DFT results

* α-cristobalite SiO₂(101) surface with 4.9 single silanol groups/nm², reaction O-AlMeCl* + N2O → O-AlCl(OMe)* + N2 (oxidant's insertion; following O-H* + AlMe2Cl → O-AlMeCl* + CH4; the grafted Al is bonded to one O and one OH of the surface), calculated in a cell of 1.63 square nanometers: transition-state theory on r2SCAN+rVV10 (remark: not checked against measurements) log10 of the rate of crossing the barrier in s⁻¹ (from the gas at 1 Torr, per free site, 100 °C) -16.5, log10 of the rate of crossing the barrier in s⁻¹ (from the gas at 1 Torr, per free site, 200 °C) -12.5, log10 of the rate of crossing the barrier in s⁻¹ (from the gas at 1 Torr, per free site, 300 °C) -9.8, log10 of the rate of crossing the barrier in s⁻¹ (from the gas at 1 Torr, per free site, 400 °C) -7.9, log10 of the rate constant of crossing the barrier in s⁻¹ (from the adsorbed state, 100 °C) -10.1, log10 of the rate constant of crossing the barrier in s⁻¹ (from the adsorbed state, 200 °C) -5.3
* Ge(111), with one H on each top Ge atom, etch step (*Ge)SiH(OH)2 + H2O(g) → *GeH + SiH(OH)3(g) (H2O breaking the last Si-Ge back bond), 1.25 nm² cell: transition-state theory on HSE06-D3(BJ)//r2SCAN+rVV10 (remark: r2SCAN+rVV10 missed its lab check on barriers) log10 of the rate of crossing the barrier in s⁻¹ (from the gas at 1 Torr, per free site, 25 °C) -11.7, log10 of the rate of crossing the barrier in s⁻¹ (from the gas at 1 Torr, per free site, 250 °C) -5.8, log10 of the rate of crossing the barrier in s⁻¹ (from the gas at 1 Torr, per free site, 600 °C) -2.5, log10 of the rate constant of crossing the barrier in s⁻¹ (from the adsorbed state, 25 °C) -7.2, log10 of the rate constant of crossing the barrier in s⁻¹ (from the adsorbed state, 250 °C) 1.1, log10 of the rate constant of crossing the barrier in s⁻¹ (from the adsorbed state, 600 °C) 5.5